Ta at the Rh(111)/α-quartz SiO2(0001) coincidence interface with O-terminated SiO2, most stable solute position, Γ = 1/0.81 atoms/nm², 13:4 interface supercell, twisted by 13.9°, SiO2 lattice strained -1.5% and -1.5% by DFT-r2SCAN (remark: an idealized interface, with no sites tried inside the SiO2) => minimum Ta-Rh distance from the solute 2.34 Å, net atomic charge of the Ta solute (Bader) 2.48 e, atomic volume of the Ta solute (Voronoi) 11.2 Å3